Computed values

At the rVV10 level, a neutral Te vacancy (site 1 of 6) in WMo3S2Te6 (space group Pm) (24-atom cell) shows a density of states within about 0.4 eV of the Fermi level of 0.462 states/eV per atom.